Calculated properties

Task: estimate the DFT (r2SCAN) result for rhombohedral Ta3Mo4 (space group R-3m, rhombohedral).
Answer: optical absorption per unit volume of a small spherical particle in water between 400 and 700 nm 11 μm²/μm³ and optical absorption per unit volume of a small spherical particle in water between 700 and 1350 nm 4.0 μm²/μm³

Q: What does DFT (r2SCAN) give for tetragonal MgPd15Cu4 (space group P4/mmm, tetragonal)?
A: The optical absorption per unit volume of a small spherical particle in water between 400 and 700 nm is 17 μm²/μm³ and the optical absorption per unit volume of a small spherical particle in water between 700 and 1350 nm is 3.7 μm²/μm³.

Q: What does DFT (r2SCAN) give for tetragonal LaAuZn3 (space group I4mm, tetragonal)?
A: The optical absorption per unit volume of a small spherical particle in water between 400 and 700 nm is 24 μm²/μm³ and the optical absorption per unit volume of a small spherical particle in water between 700 and 1350 nm is 4.2 μm²/μm³.

Q: What does DFT (r2SCAN) give for orthorhombic Ag5GaAl2 (space group Immm, orthorhombic)?
A: The optical absorption per unit volume of a small spherical particle in water between 400 and 700 nm is 10 μm²/μm³ and the optical absorption per unit volume of a small spherical particle in water between 700 and 1350 nm is 2.4 μm²/μm³.